DFT results

With RPBE + harmonic transition-state theory on rescaled r2SCAN geometries and vibrations, we obtain for H migration by the interstitial mechanism in Ti2CN (I41/amd) (no tunneling, in the slowest direction, within the (001) plane) (remark: not checked against measurements; most of the impurity would be trapped at vacancies, so a measured diffusivity would be lower) a common logarithm of the diffusion frequency factor D₀ in m²/s at 400 °C of -6.4.